DFT results

Task: estimate the r2SCAN result for a (001) slab of Ni7Co2Fe3 (#5) (film thickness 18.1 Å) (remark: doubtful).
Answer: spin polarization P close to the Fermi level -59.69 %

Task: estimate the r2SCAN result for the (010) surface of TiIrO4 (Pmn21) (9.1 Å film).
Answer: surface energy per unit area 1.10 J/m2

Task: estimate the PBEsol result for neutral Vac(Al) (site 1 of 2) in Al2Ta (#62) (24-site supercell).
Answer: density of states within about 0.4 eV of the Fermi energy 0.380 states/eV per atom

Task: estimate the OFR2 result for N(C) (next to 6 Nb) in NbTiCAs (#164) (1 out of 8) (remark: doubtful: it includes the strain energy of another functional's geometry).
Answer: substitution energy E_sub -0.74 eV

Task: estimate the SG4 result for Al(Ga) (next to 4 Cu, 9 Ga and 1 Sc) in Ga7Cu5Sc (#8) (1 out of 14).
Answer: density of states within about 0.4 eV of the Fermi energy 0.268 states/eV per atom

Q: What does PBEsol give for a neutral Ni-on-Sc antisite in ScNiF5 (C2/c) (28-atom cell) (remark: not the ground state)?
A: The total spin magnetic moment of the cell is 11 μ_B and the largest local spin magnetic moment μ_spin is 1.802 μ_B.

Task: estimate the PBEsol result for Bi2Ti (#70).
Answer: lowest ω_opt(Γ) (< 0 if imaginary) 49.04 cm-1

Q: What does r2SCAN+D3(BJ) give for Zn7S5SeTe (#160)?
A: The calculated width of the largest electronic gap close to E_F is 0.717 eV and the calculated occupied-unoccupied gap is 0.717 eV.